Computed values

scalar-relativistic r2SCAN gives the isolated neutral Ti–Pb diatomic system (lowest-energy electronic solution found) a highest occupied orbital energy (0.3 Å apart) of -5.37 eV, a highest occupied orbital energy (0.35 Å apart) of -5.43 eV, a highest occupied orbital energy (0.4 Å apart) of -3.76 eV, a highest occupied orbital energy (0.45 Å apart) of -3.93 eV, a highest occupied orbital energy (0.5 Å apart) of -3.95 eV and a highest occupied orbital energy (0.6 Å apart) of -4.26 eV.

HSE predicts that wz-Al$_{0.67}$Sc$_{0.33}$N with a cation-site In concentration of 12.5% (0 GPa, Al$_{26}$Sc$_{16}$In$_{6}$N$_{48}$ quasirandom supercell, single configuration) (remark: this method missed its lab check) has a calculated band gap (counting any defect levels) of 4.11 eV.

r2SCAN+rVV10 with PBEsol's Born charges and ε∞ gives rutile TiO2 with 2 Ga for Ti and 1 O vacancy in 8 formula units (lowest arrangement found, (110) film clamped to the lattice of IrO2, space group P1, the ideal rutile cell's axes a ≤ b, single domain at 0 K and fixed strain) (remark: this method missed its lab check; for one orientation of the dopants; the cell is polar, so this may be a frozen ferroelectric's response; undoped rutile TiO2 comes out much too soft) a lowest principal static permittivity of 45.5, a middle principal static permittivity of 77.3 and a highest principal static permittivity of 117.

DFT-LDA gives a bilayer of WSSe (Se-W-S from the bottom) on MoSe2 in AbA AcA stacking (sites lettered from the bottom, anions in capitals, strained to a common lattice) (remark: not checked against measurements) an energy relative to AbA BaB stacking of 73.22 meV per unit cell, an interlayer spacing between the facing atomic planes of 3.767 Å and an electrostatic potential step (vacuum above minus below) of -670.1 mV.

scalar-relativistic r2SCAN predicts that the isolated neutral Zn–Bi diatomic system (lowest-lying state found, measured from the free-atom dissociation limit) (remark: not checked against measurements) has an interaction energy (0.8 Å apart) of 546.2 eV, an interaction energy (0.9 Å apart) of 337.4 eV and an interaction energy (1 Å apart) of 210.1 eV.

HSE predicts that the $\mathrm{V_{N}}$-$\mathrm{H_{i}}$ associate in wurtzite gallium mononitride (spin magnetic moments of 0 and 1 μB in charge states +2 and +1, respectively) (remark: one charge is never the lowest (negative U); one vibration describes it poorly; from an extrapolated curve; such barriers missed their lab check, and real ones can be far lower) has a classical capture barrier from the configuration-coordinate curves (electron capture at charge +2) of 0.04 eV, a Marcus capture barrier (electron capture at charge +2) of 0.05 eV and a Marcus capture barrier (hole capture at charge +1) of 0.43 eV.

r2SCAN+rVV10 predicts that the reaction O-AlMeCl* + H2O → O-AlCl(OH)* + CH4 (co-reactant's ligand exchange; following O-H* + AlMe2Cl → O-AlMeCl* + CH4; the grafted Al is bonded to one O and one OH of the surface) on amorphous InGaZnO4 with 6.9 OH per nm² (1.16 nm² cell) (remark: one patch of a glass that a learned potential made) has a zero-point correction to the adsorption energy before reaction of 0.11 eV.

rev-vdW-DF2 predicts that Al(C$_{2}$H$_{5}$) on Al-terminated θ-CuAl$_{2}$(001) has a shortest bond from adsorbate Al to surface Cu of 2.50 Å, a shortest bond from adsorbate Al to surface Al of 2.66 Å, a Al-C bond length within the adsorbate of 2.00 Å, a C-H bond length within the adsorbate of 1.10 Å and a C-C bond length within the adsorbate of 1.53 Å.

r2SCAN with semicore states predicts that a Zn atom (bonded to 4 O at 1.91 to 2.15 Å) in non-crystalline In-Zn oxide of metal composition In:Zn = 2:1 (pristine structure from quench run 1) (remark: such values missed their lab check; a learned potential made the glass) has a quadrupole coupling C_Q of ⁶⁷Zn of 25.8 MHz.

HSE gives $\mathrm{Si_{O}}$ in rutile germanium(IV) oxide [P4$_{2}$/mnm] (remark: the host's gap may be too narrow) a transition level above valence band (+4/+2) of 2.42 eV, a transition level below conduction band (+4/+2) of 1.39 eV, a transition level above valence band (+2/0) of 3.33 eV and a transition level below conduction band (+2/0) of 0.47 eV.

PBE0-D3(BJ) gives the gas-phase reaction InMe3 + HF → InMe2F + CH4 a magnitude of the transition state's imaginary frequency of 774 cm-1, a F-H distance in the transition state (breaking bond) of 1.108 Å, a In-C distance in the transition state (breaking bond) of 2.372 Å, a C-H distance in the transition state (forming bond) of 1.476 Å and a In-F distance in the transition state (forming bond) of 2.299 Å.

LC-ωPBE-D3(BJ)/SMD//B3LYP-D4 with no outer waters and a literature proton hydration energy predicts that the aqueous equilibrium [RuO(OH)4] ⇌ [RuO3(OH)(H2O)]⁻ + H⁺ (remark: the same calculation in ωB97M-V/SMD missed its lab check; the method's mean absolute error on like measurements is 4.1 log units) has a pKa at 25 °C of 9.0.

r²SCAN predicts that interstitial O at the Σ3 (111)[1-10] symmetric tilt grain boundary in fluorite NiSi2 (energetically preferred site, 0.88 nm² of boundary area per solute atom) has a shortest O-Si distance from the solute of 1.59 Å, a Bader charge of the O solute of -1.71 e and a Voronoi volume of the O solute of 19.2 Å³.

r2SCAN + Boltzmann transport with electron-phonon scattering predicts that potarite (HgPd) [P4/mmm] (remark: this method missed its lab check on Hall coefficients for a constant mean free path) has an ordinary weak-field Hall coefficient at 295 K (negative if electron-like) (field along a) of -0.757 ×10⁻¹⁰ m³/C, an ordinary weak-field Hall coefficient at 295 K (negative if electron-like) (field along c) of 0.488 ×10⁻¹⁰ m³/C, an ordinary weak-field Hall coefficient at 295 K (negative if electron-like) (averaged over directions) of -0.342 ×10⁻¹⁰ m³/C and a phonon-limited Hall mobility at 295 K (from the means over directions) of 8.1 cm²/(V s).

B2GP-PLYP-D3(BJ)//ωB97X-D3(BJ) predicts that gaseous Cr(CO)2 (name: dicarbonylchromium) (remark: not checked against measurements; lacks the spin-orbit correction) has a vertical electron affinity of 0.63 eV.

r2SCAN+rVV10 predicts that Ta_5 on TiN(111) whose next N layer is fully replaced by O (energetically preferred 3D or upright adsorption geometry) (remark: an idealized termination) has a shortest Ta-Ta distance within the cluster of 2.55 Å, a shortest distance to a surface O atom of 2.00 Å, a net Bader charge on the cluster of 3.30 e, a net Hirshfeld spin moment on the cluster of 1.1 μB and an adhesion energy against the free cluster frozen in this shape (positive if bound) of 9.97 eV.

rev-vdW-DF2 on r2SCAN+rVV10 geometries gives the reaction Si-O + H2O → Si-OH + H-O of one molecule with one Si-O bond in Si$_{36}$F$_{8}$O$_{68}$ model of FSG (SiOF) containing 7 atom % F (scission of a representative 1.62 Å bond, with 4 O around the attacked silicon and 2 Si subtending 150° at the leaving oxygen) (remark: not checked against measurements; the glass is a bond-switching model) an energy of the molecule beside the bond before it reacts (relative to the free gas and the empty glass) of -0.41 eV.

DD-PBE0 on HSE06 geometries gives the $\mathrm{B_{Si}}$-$\mathrm{Mn_{i}}$ associate in diamond cubic elemental silicon [Fd-3m] (charge +1, spin 5/2, about C3v symmetry, nucleus: Mn with 1 B at 2.21 Å and 9 Si at 2.48 to 2.82 Å, part of the defect and with the most spin) a net spin on the atom (in its Voronoi cell) of 3.765 electrons.

r²SCAN gives Mo/Si-terminated A15 Mo3Si(100) with a flat, clean surface ((1×1) surface cell) a relaxation of the top interlayer spacing (negative if it contracts) of -30.4 %.

r2SCAN+rVV10 gives GaCl$_{3}$ on clean NiAl(110) (molecular adsorption, coverage 1.08 nm⁻²) (remark: at best metastable, as a reacted form is lower in r2SCAN+rVV10) a deformation energy of the surface of 0.22 eV, a deformation energy of the adsorbate of 2.05 eV, an interaction energy of the deformed adsorbate and surface of -4.45 eV, a nonlocal dispersion term of the adsorption energy of -0.42 eV, a zero-point energy change on adsorption of 0.01 eV and a highest harmonic wavenumber of the adsorbate of 411 cm-1.

harmonic transition-state theory on RPBE//rev-vdW-DF2 gives the conversion of Ta(N(CH$_{3}$)$_{2}$) to Ta plus N(CH$_{3}$)$_{2}$ (all adsorbed) on an Al$_{3}$Ta(110) slab terminated by Al atoms (remark: no saddle was found on the path) a log10 of the forward rate constant in s⁻¹ (200 °C) of 1.3, a log10 of the forward rate constant in s⁻¹ (300 °C) of 3.2, a log10 of the forward rate constant in s⁻¹ (400 °C) of 4.6 and a log10 of the backward rate constant in s⁻¹ (300 °C, per site at unit coverages) of 10.9.

r2SCAN+rVV10//PBE0-D3(BJ) gives the gas-phase reaction CF2CO → CF2 + CO (remark: not checked against measurements) a reaction enthalpy at 298 K of 51.6 kJ/mol.

PBE0-D3(BJ)//ωB97X-D3(BJ) gives the homogeneous gas-phase silylation step Ga(CH$_{3}$)$_{3}$ + Si$_{2}$H$_{6}$ → Ga(SiH$_{3}$)(CH$_{3}$)$_{2}$ + SiH$_{3}$CH$_{3}$ (remark: not checked against measurements) a reaction enthalpy at 298 K of -21.0 kJ/mol.

ωB97M-V//ωB97X-D3(BJ) gives the gas-phase dissociation BCl(OMe)⁺ → B(OMe)⁺ + Cl (remark: not checked against measurements) a dissociation energy at 0 K of 5.65 eV.